α-cristobalite SiO2(101) with 4.9 single silanols per nm², reaction B-O-H* + TiCl4 → B-O-TiCl3* + HCl (next cycle's ligand exchange; following O-H* + BCl3 → O-BCl2* + HCl and then O-BCl2* + H2O → O-BCl(OH)* + HCl and then O-BCl(OH)* + H2O → O-B(OH)2* + HCl; the grafted B is bonded to one O of the surface), 1.63 nm² cell
functional: rev-vdW-DF2//r2SCAN+rVV10
remark: r2SCAN+rVV10 missed its lab check on barriers
activation barrier (from the adsorbed state): 0.78 eV
transition-state energy (relative to the separated reactants): 0.26 eV
reverse barrier (from the adsorbed products): 0.29 eV
overall barrier (largest rise from any state to a later one, desorption included): 0.82 eV